DFT results

Q: What does rev-vdW-DF2//r2SCAN+rVV10 give for the ligand transfer F* + AlCl(CH3)2 → Cl* + AlF(CH3)2, which hands Cl to a top In atom (originally bonded to 6 F; already with 2 Cl in place of as many F) on (01-12) InF3 (1.17 nm² cell) (remark: not checked against measurements; the ligand ends on another atom)?
A: The reaction energy (from the separated reactants to the separated products) is -0.30 eV.